Crystal	Space group	System	Theory	Remark	¹⁴N isotropic hyperfine coupling constant [MHz]	¹⁴N anisotropic hyperfine constant b (A∥ = a + 2b) [MHz]	Quadrupolar coupling constant C$_{Q}$ for nitrogen-14 [MHz]	Nuclear quadrupole coupling asymmetry η	N↑ − N↓ in the atom's Voronoi cell [electrons]	s-orbital spin population in the atom's PAW sphere [electrons]
β-Si$_{3}$N$_{4}$	P6$_{3}$/m, #176	Sb dopant on a N site (Sb$_{N}$), charge -3, spin 1/2, on the N site with 3 Si at a mean 1.74 Å, about C1 symmetry, nucleus: N with 3 Si at 1.75 to 1.82 Å, 2.75 Å from the atom with the most spin	DFT-HSE06	this charge is never the stable one	24.9	4.14	-2.43	0.07	0.089	0.009